According to PBE0-D3(BJ)/SMD//B3LYP-D4, the aqueous cleavage of the Ge-O bond of Ge(GeH3)3-OGeH3 (a cluster model of germanium's native oxide) by acid hydrolysis with H3O⁺ (3 further explicit waters, etchant at 1 mol/L, associative path) (remark: this method missed its lab check; rough, as its top isn't a saddle) has a Gibbs energy barrier at 25 °C (largest rise from the reactants or any minimum reached first) of 38.3 kJ/mol and a log10 of the Eyring rate per bond in s⁻¹ (25 °C, 1 mol/L of etchant) of 6.1.
At the PBEsol ΔSCF on r²SCAN+rVV10 geometries level, a C atom (bonded to 2 H, N and C; one of 6 alike) of intact adsorbed Ta(NtBu)(NEt2)3 on clean β-Si3N4(0001) surface (coverage 0.67 per nm²) (remark: its lab check passed, but had no case like this; the surface is metastable, as it has a lower form) shows a core-level C 1s binding energy (from the vacuum level of the adsorbate-free surface, calibrated to one measured line) of 291.68 eV.
At the r²SCAN level, interstitial Zr at the Lomer edge dislocation in Si [Fd-3m] (Burgers vector 1/2⟨110⟩, line along ⟨110⟩, glide plane (001), core structure: 5/7 ring, one defect per 15.4 Å of line) (remark: the crystal between the cell's cores is strongly sheared) shows a distance from Zr to its nearest atom (at the core, charge 0) of 2.60 Å, a Löwdin charge of Zr (at the core, charge 0) of 0.52 e, a distance of its best site from the core's centre (charge 0) of 1.6 Å and an excess Voronoi volume of its best site in the clean core (charge 0) of 11.7 %.
According to r²SCAN with semicore states, a Ga atom (bonded to 5 O at 1.89 to 2.07 Å) in amorphous In-Ga-Zn oxide (In:Ga:Zn = 2:1:3) (defect-free, quenched sample 5) (remark: such values missed their lab check; a learned potential made the glass) has a quadrupole coupling C_Q of ⁷¹Ga of 11.4 MHz.
At the RPBE on r²SCAN geometries level, substitutional tin on an ruthenium site in a-Ru72B28 (mean over sites) (remark: the same calculation in r2SCAN missed its lab check; a learned potential made the glass; some hops differ from the host atom's; only 1 site gave a value; sites were chosen for an easy hop of the host's atom) shows an activation energy of the vacancy hop relative to Ru's own (barrier difference less binding) of -1.33 eV.
According to r²SCAN, an O atom (bonded to 2 In and 1 Ga; 3.03 Å from the defect) at an O vacancy (charge 0; the missing O was bonded to 3 In; nearest metals In at 1.6 Å, In at 2.2 Å, In at 2.6 Å, In at 2.8 Å and Ga at 3.0 Å) in non-crystalline In-Ga oxide of metal composition In:Ga = 3:1 (remark: not checked against measurements; a learned potential made the glass; with the core hole its sign may differ) has an initial-state O 1s binding-energy shift (relative to its element's mean in the defect-free film) of 0.27 eV and an initial-state O 1s binding-energy shift (relative to the same atom without the defect) of 0.17 eV.
According to GGA-PBEsol, H interstitial diffusion within the plane of the Σ5 (310)[001] symmetric tilt GB in CsCl-type RuAl (remark: not checked against measurements) has a migration barrier (along [001]) of 0.36 eV, a migration barrier (along [1-30]) of 0.76 eV, a migration barrier in the easiest direction minus the bulk's of 0.18 eV and a migration barrier in the easiest direction minus the bulk's, plus the segregation energy of -0.33 eV.
According to harmonic transition-state theory on r²SCAN+rVV10//rev-vdW-DF2, Al(CH3)3Cl(ads) → Al(CH3)3(ads) + Cl(ads) on Al-terminated θ-phase CuAl2(001) (remark: the same calculation in rev-vdW-DF2 missed its lab check on barriers) has a log10 of the forward rate constant in s⁻¹ (200 °C) of 7.1, a log10 of the forward rate constant in s⁻¹ (300 °C) of 7.8, a log10 of the forward rate constant in s⁻¹ (400 °C) of 8.2 and a log10 of the backward rate constant in s⁻¹ (300 °C, per site at unit coverages) of 5.9.
At the RPBE on r²SCAN geometries level, potassium diffusion via vacancies in Si2Ta [P6222] (on Si's site, paired with a vacancy of Si) (remark: not checked against measurements; activation energies built on it missed their lab check) shows a migration barrier (along [001]) of 2.45 eV, a upper bound on the migration barrier (in all three dimensions) of 2.56 eV and a top of the highest hop in which the guest moves (above the lowest guest-vacancy pair) of 2.25 eV.
According to optB88-vdW//rev-vdW-DF2, the elementary step SiH4(ads) + Cl(ads) → SiH3(ads) + HCl(ads) on NiSi(111) (Ni/Si termination) precovered with 6.9 Cl atoms/nm² (1.16 nm² cell) (remark: the same calculation in rev-vdW-DF2 missed its lab check on clean surfaces' barriers; the surface itself rearranges; DFT didn't follow the whole path) has a reverse activation barrier from the separately adsorbed products of 1.35 eV.
At the ωB97X-D3(BJ) level, SiBr2Cl2 + HCl → SiBrCl3 + HBr (gas-phase protonolysis) shows a Si-Cl distance (new bond in the first product) of 2.02 Å, a Si-Cl Mayer bond order (new bond in the first product) of 1.26, a Hirshfeld charge on the Si in the first product of 0.32 e, a H-Br distance (new bond in the second product) of 1.42 Å and a H-Br Mayer bond order (new bond in the second product) of 0.99.
At the HSE level, the F_O–Zr_Sc center in cubic O3Sc2 (in its lowest form at each charge) (remark: not checked against measurements) shows a relaxation volume (charge -1, Fermi level at the valence band top) of 9.9 Å³ and a relaxation volume (charge -1, Fermi level at the conduction band bottom) of 8.6 Å³.
According to HISS, the O_i defect in beta-Ga2O3 (net spin 1 μB at charge -1 and 0 μB at charge -2, in a metastable form at charge -2) (remark: one charge is never the lowest (negative U); one vibration describes it poorly; the host also self-traps holes; such barriers missed their lab check, and real ones can be far lower) has a Marcus capture barrier (hole capture at charge -2) of 0.18 eV.
According to r²SCAN+rVV10, the reaction Si-C + HCl → Si-Cl + H-C of one molecule with one Si-C bond in H-free amorphous silicon oxycarbide with 9 at.% C (Si42C10O64 model) (at one 1.89 Å bond picked as typical, with the attacked Si bonded to 2 O and 2 C, and the leaving C to 4 Si at angles of 84°, 103° and 112° to the bond, at the transition state) (remark: the glass is a bond-switching model; other bonds change too) has a Bader charge of the attacked Si of 3.02 e, a Bader charge of the leaving C of -2.24 e, a Bader charge of the molecule's Cl of -0.64 e and a Bader charge of the transferred H of 0.09 e.
At the r²SCAN with semicore states level, a Zn atom (bonded to 4 O at 1.88 to 2.14 Å) in non-crystalline Ga-Zn oxide of metal composition Ga:Zn = 2:1 (defect-free, quenched sample 4) (remark: such values missed their lab check; a learned potential made the glass) shows a quadrupole coupling C_Q of ⁶⁷Zn of 30.4 MHz.
At the ωB97M-V//r²SCAN+rVV10 level, the reaction Co(NMe3)* + 2 Cl* → CoCl2(NMe3)(g) at the added Co atom (originally bonded to 4 Cl) on CoCl2(10-14) with one added CoCl2 unit (1.49 nm² cell) (remark: not checked against measurements) shows a desorption energy of the etch product of 2.18 eV.
At the optB88-vdW//rev-vdW-DF2 level, N(CH3)2 adsorbed on Al-terminated D023-ZrAl3(110) (remark: the same calculation in rev-vdW-DF2 missed its lab check) shows a formation energy (against CH4(g), NH3(g) and H2(g)) of 0.18 eV.
According to r²SCAN molecular dynamics, the recoil ejection of OH from the surface of reconstructed a-Al2O3 surface with OH (kick along the outward normal to the group OH as a whole, which has 1 O-Al bond to the surface and whose O lies 0.41 Å below the highest atom, 1.11 nm² cell at 0 K) (remark: not checked against measurements; a learned potential made the glass) has an outward kinetic energy left to the OH once it has escaped (estimated after a recoil of 7.591 eV) of 0.18 eV and an outward kinetic energy left to the OH once it has escaped (estimated after a recoil of 9.019 eV) of 1.95 eV.
At the RPBE//rev-vdW-DF2 level, the reaction Sc(MeCp)3* → Sc(MeCp)2* + (MeCp)* on Al/Sc-terminated Al3Sc(111) precovered with 15.3 Al per nm² (2.03 nm² cell) (remark: the barrier may be too high, as the path starts above the reactants' lowest state; only an estimate, as no saddle converged) shows an energy of the transition state relative to the gas-phase reactant of 1.53 eV.
According to r²SCAN, the Al_La–Ge_La center in hexagonal La2O3 [P-3m1] (in its lowest form at each charge) (remark: depends on the cell's size; not checked against measurements) has a relaxation volume (charge -3, Fermi level at the valence band top) of 8.6 Å³, a relaxation volume (charge -3, Fermi level at the conduction band bottom) of 7.7 Å³, a slope of the formation energy with tensile biaxial strain in the (001) plane (charge -3, Fermi level at the valence band top) of -167 meV/%, a slope of the formation energy with tensile strain under uniaxial stress along [100] (charge -3, Fermi level at the valence band top, minimum over orientations) of -97 meV/% and a slope of the formation energy with tensile strain under uniaxial stress along [100] (charge -3, Fermi level at the valence band top, maximum over orientations) of 2 meV/%.
At the r²SCAN with a full core hole level, an O atom (neighbours Ga at 1.90 Å (which has 4 O), Zn at 2.00 Å (4 O), Zn at 2.03 Å (4 O), Zn at 2.12 Å (4 O)) in non-crystalline Ga-Zn oxide of metal composition Ga:Zn = 1:5 (defect-free, quenched sample 5, 1 eV broadening, energy scale calibrated to ZnO's measured peak) (remark: such values missed their lab check; a learned potential made the glass) shows an onset of the O K-edge absorption (where the cross-section reaches 0.25 Mb) of 532.61 eV, a centroid of the O K-edge absorption (over 528 to 548 eV) of 538.60 eV, a peak energy of the O K-edge absorption (1st of 2 peaks) of 534.3 eV and a peak energy of the O K-edge absorption (2nd of 2 peaks) of 544.7 eV.
At the rev-vdW-DF2 level, CH2CHNCH on Al-terminated NiAl(100) (remark: this method missed its lab check) shows a formation energy (against CH4(g), NH3(g) and H2(g)) of 2.50 eV.
At the LDA on PBEsol geometries level, a random distribution of Mg on the Ru sublattice of Ru [P63/mmc] (3.1 per 100 lattice sites) shows a density of states at the Fermi level of 0.82 states/(eV atom).
At the r²SCAN on HSE06 geometries level, Ca on Hf's site next to interstitial Li in monoclinic HfO2 [P21/c] (charge 0, spin 1/2, about C1 symmetry, nucleus: Hf with 7 O at 2.04 to 2.24 Å, 3.43 Å from the atom with the most spin) (remark: this charge is never the stable one; the isotropic part lacks core polarization) shows an isotropic ¹⁷⁷Hf hyperfine coupling a of -9.95 MHz and an axial ¹⁷⁷Hf hyperfine coupling b (A∥ = a + 2b) of 0.32 MHz.
According to r²SCAN+rVV10, ZrO2 (polar orthorhombic, No. 29) doped with La on 6.25% of cation sites and Cl on 3.12% of anion sites (stress-free, one quasi-random Zr30La2O62Cl2 cell, uniform polarization reversal with oxygen crossing the cation planes, through Pbcm) (remark: not checked against measurements) has a switching barrier of 106.9 meV per formula unit, an energy of the reversed state relative to the start, with the dopants left in place of 26.5 meV per formula unit and a spontaneous polarization (half the charge switched along c) of 61.5 μC/cm².
At the r²SCAN level, a Zn atom (bonded to 4 O; to 3 O without the defect; 3.86 Å from the defect) at an O vacancy holding one H (charge -1; as H on metal; the missing O was bonded to 3 Ga; nearest metals Ga at 1.5 Å, Ga at 1.5 Å, Ga at 1.8 Å, Ga at 3.3 Å and Ga at 3.5 Å) in amorphous Ga-Zn oxide (Ga:Zn = 5:1) (remark: such values missed their lab check; a learned potential made the glass; metals trap two of the electrons) shows a quadrupole coupling C_Q of ⁶⁷Zn of 30.0 MHz and a field-gradient asymmetry η of 0.86.
According to HISS, the W_C defect in C [Fd-3m] (net spin 0 μB at charge -2 and 1 μB at charge -3) (remark: an unsure charge correction) has a mass-weighted displacement ΔQ between the charge states (-2/-3) of 1.90 amu^½ Å and a largest displacement of an atom between the charge states (-2/-3) of 0.13 Å.
At the r²SCAN+rVV10 level, the band of the antisymmetric deformation of CH3 bonded to C (4 modes per cell) at the reacting site after the step ZnEt2 → ZnEt* + Et* on bare Ir(111) (1.0 nm² cell) (remark: such values missed their lab check in r2SCAN+rVV10; noisy force constants; the product may have lower forms) shows a harmonic wavenumber of the band's lowest mode of 1439 cm-1 and a harmonic wavenumber of the band's highest mode of 1478 cm-1.
At the HSE06-D3(BJ)//r²SCAN+rVV10 level, the reaction AsH* → As* + H* (decomposition of an adsorbed fragment; the group's H moves to a surface Ge atom that is bonded to its site) bridging neighbouring atoms of two dimers in one row (Ge and Ge) on otherwise adsorbate-free Si(001)(2×1) whose topmost atomic layer is Ge (2.36 nm² cell) (remark: r2SCAN+rVV10 missed its lab check on barriers; its electronic state is in doubt) shows a reverse barrier of 0.77 eV.
At the DFT-LDA level, ZrO2 + 12.5 at.% Ce (cation basis), orthorhombic Pbca, antipolar (clamped to the polar phase's (001) plane at +2% biaxial strain, in its own lowest orientation, one quasi-random Zr28Ce4O64 cell) (remark: not checked against measurements) shows an energy relative to the polar Pca21 film of -11.1 meV per formula unit.
At the HSE06 on r²SCAN geometries level, InGaZnO4 (space group R3m) doped with 1.4×10²¹ cm⁻³ Te on 11.1% of the Ga sites (crystal with Ga and Zn in separate layers, periodic array of neutral dopants, at the undoped r2SCAN lattice, site symmetry m, no spin-orbit coupling) (remark: not checked against measurements; another form is close in energy, and other methods may prefer it) shows a calculated mean energy of the second-lowest majority-spin impurity band in the gap (above the valence band edge) of 2.04 eV, a calculated bottom of the second-lowest majority-spin impurity band in the gap (above the valence band edge) of 2.00 eV, a calculated top of the second-lowest majority-spin impurity band in the gap (above the valence band edge) of 2.08 eV, a filling of the second-lowest majority-spin impurity band in the gap of 100 %, a share on Te of the second-lowest majority-spin impurity band in the gap of 53 % and a share on Te's neighbors of the second-lowest majority-spin impurity band in the gap of 30 %.
According to r²SCAN+rVV10, one S atom on a free-standing trigonal-prismatic (1H) WSe2 monolayer with one missing Se in each face at the closest possible spacing (remark: r2SCAN+rVV10 missed the one such barrier measured; bonds of the sheet break open) has an energy relative to the free atom (at the transition state for passing through) of -3.91 eV and an energy relative to an adatom on the pristine sheet (at the transition state for passing through) of -2.30 eV.